pyroxmangite (MnSiO3) (P-1) by r2SCAN+U -> energy of formation -2.71 eV/atom; vs experiment: MnSiO3 (rhodonite, P-1): formation enthalpy -1321.6 kJ/mol, or -2.7395 eV/atom (298.15 K)
monoclinic TlGaSe₂ (Cc, #9) by r2SCAN+rVV10 -> energy of formation -0.67 eV/atom